{"formula": "monoclinic ZrO2", "sg": "P21/c", "case": "C on O's site next to La on Zr's site, charge +3, on the O site with 3 Zr at 2.05 to 2.16 Å", "xc": "r²SCAN", "remark": "such values missed their lab check, which had only other elements", "Zr 3d EB(defective) − EB(pristine) in the initial-state picture for an atom 2.7 Å from the defect centre [eV]": 0.60, "Zr 3d EB(defective) − EB(pristine) in the initial-state picture for an atom 3.2 Å from the defect centre [eV]": 0.78, "Zr 3d EB(defective) − EB(pristine) in the initial-state picture for an atom 3.3 Å from the defect centre [eV]": 0.40}
{"formula": "ordered Hf0.5Zr0.5O2", "sg": "#7", "case": "Mg–Si defect pair (MgHf–SiHf), polar orthorhombic phase, alternating Hf/Zr (001) layers, charge state -2", "xc": "r²SCAN", "remark": "such values missed their lab check, which had only other elements", "Zr 3d EB(defective) − EB(pristine) in the initial-state picture for an atom 3.1 Å from the defect centre [eV]": -0.06, "Zr 3d EB(defective) − EB(pristine) in the initial-state picture for an atom 3.4 Å from the defect centre [eV]": -0.57}